SrMnPF (space group No. 129) by r2SCAN and HSE06 -> ε_∞ 5.93, phonon contribution to the static permittivity 6.13, refractive index 2.44, optical birefringence 0.596, reflectivity below the band gap 0.175, α_e 10.9 Å³ per formula unit
Sc4Ge2O (space group No. 139) by r²SCAN -> α_V/3 at 100 K 9.4 ppm/°C, α_V/3 at 200 K 12.5 ppm/°C, α_V/3 at 300 K 13.5 ppm/°C, α_V/3 at 400 K 14.0 ppm/°C